First-principles data

KZnP in No. 194, (11-20) facet, film thickness 10.1 Å
functional: HISS
theoretical minimum direct energy gap: 2.231 eV

TaNb4Si3 in No. 15, indium-for-silicon substitution (next to 8 Nb and 2 Si), sublattice concentration 1/12
functional: GAM
remark: doubtful: it includes the strain energy of another functional's geometry
substitution energy E_sub: 4.60 eV

Ba2Sn2Sb3 in P-1, neutral Sb vacancy (site 2 of 3), 28-atom cell
functional: optB88-vdW
D(E) averaged from about 0.4 eV below to about 0.4 eV above E_F: 0.341 states/eV per atom

RuIrO4 in No. 109, (110) facet, film thickness 8.9 Å
functional: HSE06
theoretical band gap: 0.00 eV

BaY2S3 in P-3m1, (10-10) surface, 6.9 Å film
functional: PBEsol
surface formation energy: 1.38 J m-2

MgSnPb3Se5 in Cm
functional: r2SCAN+rVV10
remark: doubtful: it includes the strain energy of another functional's geometry
enthalpy of mixing ΔH_mix from the C2/m end members MgPb4Se5 and MgSn4Se5: -0.530 meV atom⁻¹

pilsenite (Bi4Te3)
functional: PBEsol
formation energy per atom: -0.16 eV per atom

YLuO3 in No. 161
functional: PBEsol
lowest zone-center optical phonon frequency (negative if imaginary): 125.0 1/cm

ordered BeSe0.5Te0.5 in No. 122, iodine-for-selenium substitution, sublattice concentration 1/16
functional: r2SCAN+rVV10
remark: doubtful: it includes the strain energy of another functional's geometry
substitution energy E_sub: 2.76 eV

Ti5Ni7 in No. 164
functional: PBEsol
K_0: 189 GPa

ordered Zr1.5Ti0.5Ge in No. 42
functional: AM05
D(E) averaged from about 0.4 eV below to about 0.4 eV above E_F: 0.652 states/eV per atom

ordered In0.25Ga0.75As0.125Sb0.875 in No. 8, neutral antimony monovacancy (site 1 of 7), 48-atom cell, μ_i = μ_i(pure element)
functional: r2SCAN
remark: doubtful
defect formation enthalpy ΔH_f: 3.29 eV

Mg2NbPd3 in No. 123, (110) facet, film thickness 8.2 Å
functional: PBEsol
D(E) averaged from about 0.2 eV below to about 0.2 eV above E_F: 0.592 states/eV per atom

BaTiO3 in No. 20, hafnium-for-barium substitution (site 1 of 2), sublattice concentration 1/6
functional: r2SCAN
substitution energy E_sub: 2.35 eV

SnZnSSe in No. 160
functional: rSCAN
remark: doubtful: it includes the strain energy of another functional's geometry
formation energy per atom: -0.56 eV per atom

Ru2CoNi in No. 187, neutral antisite nickel on the ruthenium sublattice, 36-atom cell, μ_i = μ_i(pure element)
functional: MACE-MPA-0 (machine-learned potential)
defect formation enthalpy ΔH_f: -0.13 eV